DFT results

DFT-r2SCAN gives a Ga atom (bonded to 5 O; 3.41 Å from the defect) at an O vacancy (charge 0; the missing O was bonded to 3 Ga; nearest metals Ga at 1.4 Å, Ga at 1.7 Å, Ga at 2.8 Å, Ga at 3.1 Å and Ga at 3.3 Å) in indium gallium oxide (amorphous, 1 In per 5 Ga) (remark: such values missed their lab check; a learned potential made the glass; includes a lasting rearrangement of the glass) a quadrupole coupling C_Q of ⁷¹Ga of -12.6 MHz and a field-gradient asymmetry η of 0.59.

HSE06 on r²SCAN geometries gives a Ga atom (bonded to 6 O at 1.95 to 2.09 Å) in amorphous Ga₂O₃ (no defects, quench #8) (remark: such values missed their lab check; a learned potential made the glass) a quadrupole coupling C_Q of ⁷¹Ga of -7.4 MHz.

LAK on r²SCAN geometries predicts that a Ga atom (bonded to 5 O; to 4 O without the defect; 3.50 Å from the defect) at an O vacancy holding one H (charge -1; as H on metal; the missing O was bonded to 2 Ga and 1 Zn; nearest metals Ga at 1.4 Å, Ga at 1.8 Å, Zn at 2.8 Å, Ga at 3.2 Å and Ga at 3.3 Å) in gallium zinc oxide (amorphous, 5 Ga per 1 Zn) (remark: such values missed their lab check; a learned potential made the glass; metals trap two of the electrons) has a quadrupole coupling C_Q of ⁷¹Ga of 13.0 MHz.

DFT-r2SCAN predicts that a Ga atom (bonded to 4 O; 3.25 Å from the defect) at an O vacancy with two H 3.4 and 5.8 Å away (charge +2; as one H on metal and a hydroxyl; the missing O was bonded to 2 Ga and 1 Zn; the metals nearest to the vacant site are Ga at 1.7 Å, Ga at 2.0 Å, Zn at 2.2 Å, Ga at 3.3 Å and Zn at 3.4 Å) in gallium zinc oxide (amorphous, 2 Ga per 1 Zn) (remark: such values missed their lab check; a learned potential made the glass; includes a lasting rearrangement of the glass) has a quadrupole coupling C_Q of ⁷¹Ga of 4.8 MHz and a field-gradient asymmetry η of 0.31.